Simulation summary

Formula & Functional & E − E$_{start}$ [eV] \\
\hline
Si: the Si(001) surface with 3 O and 1 H added, structure 844ce3 & PBEsol & -7.99 \\